Simulation summary

At the transition-state theory on rev-vdW-DF2//r2SCAN+rVV10 level, the reaction C8H11O3Si* + H2O → C8H12O3Si + OH* at a full inhibitor layer of trimethoxy(phenyl)silane (bound by SiPh(OMe)3 + H* → SiC8H11O2* + CH4O; 2.5 per nm²) on OH-terminated amorphous HfO<sub>2</sub> (6.7 OH nm⁻²) (1.19 nm² slab cell, gas phase at 10 Pa) (remark: r2SCAN+rVV10 missed its lab check on layers' densities and losses; a higher saddle may lie on the way; an unconfirmed saddle; one patch of a glass that a learned potential made; with estimated vibrations) shows an Arrhenius activation energy for reaction from the adsorbed state (250 °C) of 1.02 eV, a log10 of the surface reaction rate constant relative to the adsorbed state, k in s⁻¹, T = 250 °C of 5.4 and a log10 of the reaction probability at 250 °C of -8.6.
According to transition-state theory on HSE06-D3(BJ)//r2SCAN+rVV10, the reaction C2F3O2* + H2 → CF3COOH + H* at a full inhibitor layer of CF3COOH (bound by CF3COOH + OH* → C2O2F3* + H2O; 3.4 per nm²) on OH-terminated amorphous SiO<sub>2</sub> (4.1 OH nm⁻²) (1.45 nm² slab cell, gas phase at 10 Pa) (remark: r2SCAN+rVV10 missed its lab check on layers' densities and losses; one patch of a glass that a learned potential made; the slab has a lower form) has an Arrhenius activation energy for reaction from the adsorbed state (250 °C) of 1.86 eV, a log10 of the surface reaction rate constant relative to the adsorbed state, k in s⁻¹, T = 250 °C of -8.4, a log10(k<sub>rev</sub>/s⁻¹) at 250 °C of 0.7 and a log10 of the reaction probability at 250 °C of -20.9.
At the transition-state theory on optB88-vdW//r2SCAN+rVV10 level, the reaction HfCp(NMe2)3 → C11H22HfN3* + H* (by C-H scission; HfCp(NMe2)3 = (cyclopentadienyl)tris(dimethylamido)hafnium) at a full inhibitor layer of butanoic acid (bound by nPrCOOH → C4H7O2* + ½ H2; 6.1 per nm²) on clean Cu(111) (1.48 nm² slab cell, gas phase at 10 Pa) (remark: not checked against measurements; a surface atom is drawn up, over an unknown barrier; from a constrained structure, not a true saddle; the inhibitors move aside, over an unknown barrier; with estimated vibrations) shows an Arrhenius activation energy for reaction from the adsorbed state (250 °C) of 3.27 eV, a log10 of the surface reaction rate constant relative to the adsorbed state, k in s⁻¹, T = 250 °C of -18.7 and a log10 of the reaction probability at 250 °C of -31.7.
At the transition-state theory on rev-vdW-DF2//r2SCAN+rVV10 level, the reaction Co(CO)3(NO) → O* + C3CoNO3* on pristine TiN(100) (1.16 nm² slab cell, gas phase at 10 Pa) (remark: this method missed its lab check on sticking probabilities; its electronic state is in doubt; other bonds change too; the adsorbed molecule has a nearly broken bond) shows an Arrhenius activation energy for reaction from the adsorbed state (250 °C) of 0.66 eV and a log10 of the surface reaction rate constant relative to the adsorbed state, k in s⁻¹, T = 250 °C of 7.6.
At the transition-state theory on r2SCAN+rVV10 level, the reaction Mo(NtBu)2(NMe2)2 → Mo(NtBu)2(NMe2)* + NMe2* (Mo(NtBu)2(NMe2)2 = bis(tert-butylimido)bis(dimethylamido)molybdenum) at a full inhibitor layer of butanethiol (bound by BuSH → C4H9S* + ½ H2; 6.1 per nm²), less one molecule per cell, on clean W(110) (1.48 nm² slab cell, gas phase at 10 Pa) (remark: not checked against measurements; a surface atom is drawn up, over an unknown barrier; from a constrained structure, not a true saddle; the reference layer relaxed to a lower form; with estimated vibrations) shows an Arrhenius activation energy for reaction from the adsorbed state (250 °C) of 6.37 eV, a log10(ν / s⁻¹) of the reaction out of the adsorbed state at 250 °C of 9.3, a log10 of the surface reaction rate constant relative to the adsorbed state, k in s⁻¹, T = 250 °C of -52.1 and a log10 of the reaction probability at 250 °C of -65.6.
According to transition-state theory on optB88-vdW//r2SCAN+rVV10, the reaction CoCp2 → C10H9Co* + H* (by C-H scission; CoCp2 = bis(cyclopentadienyl)cobalt) at a full inhibitor layer of aniline (bound by aniline → C6H6N* + ½ H2; 1.9 per nm²), less one molecule per cell, on clean Ru(0001) (1.57 nm² slab cell, gas phase at 10 Pa) (remark: not checked against measurements; with estimated vibrations) has an Arrhenius activation energy for reaction from the adsorbed state (250 °C) of 0.24 eV, a log10 of the surface reaction rate constant relative to the adsorbed state, k in s⁻¹, T = 250 °C of 10.8, a log10(k<sub>rev</sub>/s⁻¹) at 250 °C of 5.4 and a log10 of the reaction probability at 250 °C of 0.0.